## amorphous InGaZnO4, In atom (bonded to 5 O and 1 H; to 5 O without the defect; 1.93 Å from the defect) at interstitial H (charge -1; as H on metal; nearest metals Zn at 1.6 Å, In at 1.9 Å, Zn at 2.6 Å, Ga at 3.0 Å and In at 3.3 Å)
HSE06 on r2SCAN geometries results
remark: such values missed their lab check, which had only other elements; a learned potential made the glass; usually not the lowest form at this charge
¹¹⁵In quadrupole coupling C_Q (eQV_zz/h): -130 MHz